Compound  Case  Method  Remark  Result
amorphous In-Ga oxide (In:Ga = 1:1)  O atom (bonded to 3 In; 3.11 Å from the defect) at an O vacancy holding one H (charge -1; as H on metal; the missing O was bonded to 2 In and 1 Ga; nearest metals In at 1.8 Å, In at 2.1 Å, Ga at 2.1 Å, In at 3.7 Å and Ga at 3.7 Å)  HSE06 on r2SCAN geometries  such values missed their lab check; a learned potential made the glass; metals trap two of the electrons, and in HSE06 such forms are almost never as stable as charge +1  ¹⁷O quadrupolar coupling constant C_Q 5.85 MHz
amorphous InGaZnO4  O atom (bonded to 2 In, 1 Ga and 1 Zn; 3.01 Å from the defect) at an O vacancy (charge 0; the missing O was bonded to 3 In; nearest metals In at 1.7 Å, In at 1.8 Å, In at 2.1 Å, Zn at 3.1 Å and In at 3.2 Å)  r2SCAN  such values missed their lab check; a learned potential made the glass  ¹⁷O quadrupolar coupling constant C_Q 2.67 MHz; EFG tensor asymmetry 0.63
amorphous In-Ga-Zn oxide (In:Ga:Zn = 1:3:2)  O atom (bonded to 3 Ga; 2.82 Å from the defect) at an O vacancy holding one H (charge -1; as H on metal; the missing O was bonded to 3 Ga; nearest metals Ga at 1.6 Å, Ga at 1.8 Å, Ga at 2.1 Å, Ga at 3.4 Å and Ga at 3.6 Å)  LAK on r2SCAN geometries  such values missed their lab check; a learned potential made the glass; metals trap two of the electrons, and in HSE06 such forms are almost never as stable as charge +1; the sign means little, as η is near 1  ¹⁷O quadrupolar coupling constant C_Q -4.09 MHz
a-InGaO (In:Ga = 1:2)  O atom (bonded to 3 Ga; 2.64 Å from the defect) at interstitial H (charge +1; as a hydroxyl; nearest metals Ga at 2.3 Å, In at 2.5 Å, In at 2.5 Å, Ga at 2.7 Å and Ga at 2.9 Å)  r2SCAN  such values missed their lab check; a learned potential made the glass  ¹⁷O quadrupolar coupling constant C_Q 5.13 MHz; EFG tensor asymmetry 0.50
non-crystalline In–Ga–Zn oxide with [In]:[Ga]:[Zn] = 10:1:1  O atom (bonded to 3 In; to 4 In without the defect; 2.59 Å from the defect) at interstitial H (charge -1; as a hydroxyl; nearest metals Zn at 2.5 Å, In at 2.6 Å, In at 2.7 Å, In at 3.4 Å and In at 3.6 Å)  HSE06 on r2SCAN geometries  such values missed their lab check; a learned potential made the glass; it may ionize in a larger cell; metals trap two of the electrons, and in HSE06 such forms are almost never as stable as charge +1; includes a lasting rearrangement of the glass  ¹⁷O quadrupolar coupling constant C_Q 4.08 MHz
non-crystalline In–Ga–Zn oxide with [In]:[Ga]:[Zn] = 2:1:1  O atom (bonded to 3 In; 2.88 Å from the defect) at an O vacancy (charge +2; the missing O was bonded to 3 In and 1 Zn; nearest metals In at 2.4 Å, Zn at 2.5 Å, In at 2.6 Å, In at 2.6 Å and In at 3.4 Å)  r2SCAN  such values missed their lab check; a learned potential made the glass  ¹⁷O quadrupolar coupling constant C_Q 6.48 MHz; EFG tensor asymmetry 0.43
non-crystalline In–Ga–Zn oxide with [In]:[Ga]:[Zn] = 4:1:1  O atom (bonded to 3 In and 1 Ga; to 4 In without the defect; 3.78 Å from the defect) at an O vacancy (charge +2; the missing O was bonded to 3 In and 1 Ga; nearest metals In at 2.2 Å, In at 2.3 Å, In at 2.4 Å, Ga at 2.4 Å and In at 3.1 Å)  LAK on r2SCAN geometries  such values missed their lab check; a learned potential made the glass  ¹⁷O quadrupolar coupling constant C_Q -2.02 MHz
amorphous In2O3  O atom (bonded to 4 In; 3.52 Å from the defect) at interstitial H (charge +1; as a hydroxyl; nearest metals In at 2.6 Å, In at 2.6 Å, In at 2.9 Å, In at 3.0 Å and In at 3.2 Å)  r2SCAN  such values missed their lab check; a learned potential made the glass  ¹⁷O quadrupolar coupling constant C_Q 2.90 MHz; EFG tensor asymmetry 0.20